Calculated properties

Calculations on Al(CH3) adsorbed on Al/Ni-terminated NiAl(110) precovered with 7.5 Cl per nm² (0.94 nm² cell) with rev-vdW-DF2 yield a minimum bond length from adsorbed-species aluminum to surface nickel of 2.37 angstrom, a shortest adsorbate-surface Al-Al bond length of 3.13 angstrom, an adsorbate Al–C bond length of 1.96 angstrom and an adsorbate C–H bond length of 1.10 angstrom.